crystal, case, functional, remark, result
a free-standing (112) film of 8 cation layers cut from anatase (I41/amd) TiO2, bare, one-shot HSE06 on r²SCAN+rVV10 orbitals and geometries, not checked against measurements; the k-mesh can miss a band edge, IP (average of both sides) 8.86 eV
freestanding (100)-oriented monoclinic HfO2 (P21/c) thin film with a thickness of 6 cation layers, with 1 × (3 O → 2 N) substitution on each surface per 27 Å² cell, HSE06 on r²SCAN+rVV10 geometries, this method missed its lab check; the k-mesh can miss a band edge, ionization energy from the bulk VBM at the surface with the higher vacuum level 6.69 eV; E_vac − E_VBM(bulk) on the side with the lower vacuum level 6.57 eV